First-principles data

PBEsol predicts that tetragonal YAlN2 (P4/mmm, No. 123) has a density of 5.010 g/cm³, a mean distance to the nearest neighbour of 2.276 Å, a lattice constant a of 3.237 Å, a lattice constant c of 4.551 Å and a mean distance from the Y site to its 6 nearest neighbours of 2.285 Å.
PBE predicts that orthorhombic Ta2CN (Pmmn, No. 59) has a density of 14.59 g/cm³ and a mean distance to the nearest neighbour of 2.201 Å.